Simulation summary

formula & symmetry & theory & result \\
\hline
trigonal Zr$_{2}$TaSe$_{4}$Te$_{2}$ & P3m1 & rVV10 & N(E) within ~0.2 eV of E$_{F}$ 0.426 states/eV per atom; G$_{VRH}$ 21.50 GPa; VRH Young's modulus 53.52 GPa; elastic constant C$_{11}$ 91.77 GPa; elastic constant C$_{12}$ 21.99 GPa; elastic constant C$_{13}$ 14.54 GPa \\
tetragonal HfCr$_{2}$N & P4/nmm & MACE-MPA-0 (machine-learned potential) & volume per atom 12.1 Å3/atom \\
AgNi7 & P4/mmm & SevenNet-l3i5 (machine-learned potential) & elastic constant C$_{44}$ 91.62 GPa; Poisson's ratio from the Hill-averaged bulk and shear moduli 0.336; longitudinal sound velocity v$_{l}$ (polycrystalline) 5.462 km s⁻¹; aggregate shear-wave velocity V$_{S}$ 2.713 km s⁻¹; Debye temperature (elastic) 398.6 K \\
TiAlAg2 & Cmcm & HSE06 & formation energy from the elements -0.01 eV/atom \\